Compound  Space group  Case  Theory  Remark  Result
C1 O1 V2  P4/mmm, no. 123  -  r2SCAN meta-GGA  not the ground state; doubtful  formation energy -1.29 eV/atom
Mg3ZnO4  Pm-3m  +1% biaxial strain in the (001) plane  DFT (PBEsol)  -  volume 9.6 Å³/atom
Ta3W  P4/mmm  -  DFT (PBEsol)  -  elastic constant C13 186.5 GPa; elastic constant C33 327.7 GPa; elastic constant C44 73.12 GPa; Poisson's ratio (Hill average) 0.358; longitudinal speed of sound in a polycrystal 4.346 km/s; transverse speed of sound in a polycrystal 2.046 km/s
F6 Sc1 Y1  Fm-3m, no. 225  -  r2SCAN meta-GGA  doubtful  mean electron effective mass 2.11 m_e
Al2 K1 Rb1 S4  Pm, no. 6  -  r2SCAN+D3(BJ)  doubtful: it relaxed to a cell whose proportions differ from the given one's by over 8%  lowest optical phonon at the zone centre (negative if imaginary) 55.30 cm⁻¹; mean electronic relative permittivity 3.189; long-wavelength refractive index (mean over directions) 1.786
VS  P-6m2  on the lattice of TiS  DFT-LDA  -  density of states within about 0.2 eV of the Fermi level 0.846 states/eV per atom; mean Fermi velocity 3.185 10⁵ m/s
Hf1 Mo1 N4 Ti2  Pmm2, no. 25  -  r2SCAN+D3(BJ)+SOC  -  volume 10.0 Å³/atom
Au2 Nb2 V1  Fmmm, no. 69  -  r2SCAN+SOC  -  density of states within about 0.4 eV of the Fermi level 0.700 states/eV per atom
Ca2 Ge2 Ni1 Rh1  P-4m2, no. 115  -  AM05  -  calculated band gap 0.00 eV
O2 Sb2 Se1  I4/mmm, no. 139  -  DFT-LDA  -  volume 16.8 Å³/atom
cubic rhenium(VI) oxide  Pm-3m, no. 221  uniaxially strained by +1% along [111]  LDA (VWN)  -  density of states within about 0.2 eV of the Fermi level 0.219 states/eV per atom; mean Fermi velocity 8.701 10⁵ m/s
Ga1 La1 Se2  Pmc2_1, no. 26  -  HISS  -  volume 24.8 Å³/atom
H1 Li3 Te1  Pm-3m, no. 221  -  HSE12  -  calculated band gap 3.89 eV
GeSiC2  R3m  +2.4% shear strain between [1-100] and [0001]  DFT (PBEsol)  -  energy relative to the unstrained cell 2.227 meV/atom; shear stress 2.529 GPa
In1 Rh2 Ti1  Fm-3m, no. 225  -  HISS  without LO-TO splitting  highest zone-center phonon frequency 220 cm-1
WZ indium monoarsenide  -  +1.6% strain along [0001], no Poisson relaxation  GFN1-xTB (tight binding)  -  lowest optical phonon at the zone centre (negative if imaginary) 20.54 cm⁻¹